Task: estimate the PBEsol+D3 result for a neutral Se-site vacancy (site 2 of 2) in ordered Hg₀.₁₂₅Zn₀.₈₇₅S₀.₇₅Se₀.₂₅ (P3m1) (48-atom cell).
Answer: calculated widest gap near the Fermi level 0.985 eV and calculated gap between filled and empty levels 0.985 eV

Q: What does HSE06 give for Al on the Cd site (site 1 of 5) in Cd₅HgS₃Se₃ (P3m1) (1 in 15)?
A: The calculated widest gap near the Fermi level is 1.037 eV and the calculated gap between filled and empty levels is 0.000 eV.

Task: estimate the HSE06 result for ordered W₀.₂₅Mo₀.₇₅S₁.₅Te₀.₅ (Pm).
Answer: calculated widest gap near the Fermi level 1.265 eV and calculated gap between filled and empty levels 1.265 eV

Q: What does HSE06 give for BaCuO₆I (P312) (remark: doubtful)?
A: The calculated widest gap near the Fermi level is 2.596 eV.

Task: estimate the MS2 result for a neutral Cu antisite on the As site in K₃Cu₃As₂ (R-3m) (32-atom cell).
Answer: calculated widest gap near the Fermi level 0.550 eV and calculated gap between filled and empty levels 0.550 eV

Task: estimate the HSE06 result for BaAl₄SeS₆ (P1) (middle pair).
Answer: calculated widest gap near the Fermi level 4.010 eV and calculated gap between filled and empty levels 4.010 eV

Task: estimate the HSE06 result for SrGa₂Se₂Te₂ (Cccm).
Answer: calculated widest gap near the Fermi level 1.839 eV and calculated gap between filled and empty levels 1.839 eV

Q: What does GW (G0W0 from HSE06) give for As on the Sb site (next to 3 Al and 1 In) in In₄Al₃P₅Sb₂ (Cm) (1 in 4)?
A: The calculated widest gap near the Fermi level is 1.320 eV and the calculated gap between filled and empty levels is 1.320 eV.

Task: estimate the r²SCAN0 result for Pb substituting for Sn in SnGe3SeTe3 (Pm) (1 in 4).
Answer: calculated widest gap near the Fermi level 1.428 eV and calculated gap between filled and empty levels 1.428 eV

Q: What does DD-RSH-CAM give for As on the P site in SnPS₃ (P2₁/c) (1 in 8) (remark: doubtful: the cells may differ in a second way, such as a distortion that only some of them made, so their differences needn't come from the stated change)?
A: The calculated widest gap near the Fermi level is 2.929 eV and the calculated gap between filled and empty levels is 2.929 eV.

Task: estimate the HSE06 result for a neutral Te-site vacancy (site 2 of 3) in ordered ZnS₀.₃₇₅Se₀.₂₅Te₀.₃₇₅ (Pm) (32-atom cell).
Answer: calculated widest gap near the Fermi level 1.815 eV and calculated gap between filled and empty levels 1.815 eV

Task: estimate the HSE06 result for Si on the N site in Ga₄NP₂As (Cm) (1 in 4).
Answer: calculated widest gap near the Fermi level 0.869 eV and calculated gap between filled and empty levels 0.000 eV

Q: What does DD-r²SCANH give for a neutral S-site vacancy (site 3 of 3) in ordered Mg₀.₂₅Zn₀.₇₅S₀.₇₅Te₀.₂₅ (Pm) (32-atom cell)?
A: The calculated widest gap near the Fermi level is 2.369 eV and the calculated gap between filled and empty levels is 2.369 eV.

Q: What does r²SCAN+rVV10 give for y-YDS?
A: The calculated widest gap near the Fermi level is 5.930 eV and the calculated gap between filled and empty levels is 5.930 eV.

Q: What does PBEsol give for Ru substituting for Ti in beta-Al2TiO5 (Cmcm) (1 in 6) (remark: doubtful)?
A: The calculated widest gap near the Fermi level is 0.801 eV.

Measurements on undoped GaAs (F-43m) find a band gap of 1.43 eV (bulk).
Q: What does HSE06 give for Sb on the Ga site in wurtzite gallium(III) arsenide (P6₃mc) (1 in 18) (remark: doubtful)?
A: The calculated widest gap near the Fermi level is 0.465 eV and the net spin moment of the cell is 0.000 μB.